Computed values

According to r²SCAN, the 193Ir Mössbauer spectrum of NbFeCoIr [Pmmm] has a ΔE$_Q$(Ir) of -1.30 mm/s, an electric field gradient V$_{zz}$ at Ir of -8.22 ×10²¹ V/m² and an EFG asymmetry parameter η at the Ir site of 0.41.

According to r2SCAN with HSE06 band edges, the K interstitial in rutile tin dioxide has a (+1/0) charge transition level above the VBM of 2.81 eV and a (+1/0) charge transition level below the CBM of 0.02 eV.

At the r²SCAN level, the 193Ir Mössbauer spectrum of Au$_3$IrNb$_{12}$ [Pmmm] shows a ΔE$_Q$(Ir) of -0.23 mm/s, an electric field gradient V$_{zz}$ at Ir of -1.52 ×10²¹ V/m² and an EFG asymmetry parameter η at the Ir site of 0.01.

At the HSE06 level, the H interstitial in 3R-tungsten diselenide shows a (+1/0) charge transition level above the VBM of 1.27 eV and a (+1/0) charge transition level below the CBM of 0.27 eV.

According to r²SCAN, GaHfAu$_2$ [I4/mmm] has an absolute value of the nuclear quadrupole coupling constant of hafnium of 363 MHz and a highest NQR transition frequency for Hf of 77.7 MHz.

At the r2SCAN+rVV10 with HSE06 band edges level, the Cu$_3$TaS$_4$(110)/BiAlO$_3$(11$\bar{2}$0) interface (remark: this method missed its lab check) shows a conduction-band offset (film minus the substrate) of 0.89 eV.

According to r2SCAN with spin–orbit coupling, In$_3$Fe$_2$Zr$_3$ [P$\bar{6}$2m] has an anisotropy constant K of -0.64 MJ/m³ and a magnetic anisotropy energy (MAE) of -0.32 meV per magnetic atom.

At the r²SCAN level, AuYBaSi$_3$ [Fmmm] shows an electric field gradient V$_{zz}$ at Au of 29.7 ×10²¹ V/m², an EFG asymmetry parameter η at the Au site of 0.52, an absolute value of the nuclear quadrupole coupling constant of gold of 393 MHz and a highest NQR transition frequency for Au of 205 MHz.

According to r²SCAN, Ca$_5$Ge$_2$As [I4/mcm] has a ΔE$_{hull}$ of 17 meV/atom, a cohesive energy of 3.54 eV atom⁻¹ and a D$_{calc}$ of 3.28 g/cm3.

At the r2SCAN with spin–orbit coupling level, SnGaMn$_4$C$_2$ [P$\bar{6}$m2] shows an anisotropy constant K of 0.15 MJ/m³ and a magnetic anisotropy energy (MAE) of 0.023 meV per magnetic atom.

At the r2SCAN+rVV10 shifted to the HSE06 gap level, Ba$_2$GeSe$_2$S$_2$ [P2$_1$/m] shows an optical absorption edge at 10 μm⁻¹ (direct transitions only) of 3.51 eV.

At the r²SCAN level, a neutral Mn vacancy defect in ScMn$_3$Mg$_2$S$_8$ [C2/m] (Wyckoff 2a, (x, y, z) = (0, 0, 0), Mn-rich chemical potentials) (remark: ends as Mg on Mn's site beside a vacancy of Mg) shows a ΔE$_f$ of 3.0 eV.

At the r²SCAN level, Zn$_3$AuPd$_4$ [P4/mmm] shows an electric field gradient V$_{zz}$ at Au of -9.69 ×10²¹ V/m² and an EFG asymmetry parameter η at the Au site of 0.00.

At the r2SCAN+U+rVV10 level, TiF2 [Pc] shows a shortest Ti–F bond length of 2.09 Å.

At the r2SCAN with HSE06 band edges level, a Ti vacancy defect in Sn$_9$TiO$_{20}$ [C2/m] shows a (+3/+1) charge transition level above the VBM of 0.98 eV and a (+3/+1) charge transition level below the CBM of 2.29 eV.

At the r²SCAN level, dilute C substituting for Si in tetragonal pentatungsten trisilicide (remark: with a chemical potential of -0.47 eV for the replaced atom) shows a ΔH$_{sol}$ (elemental solute reference) of 2.30 eV.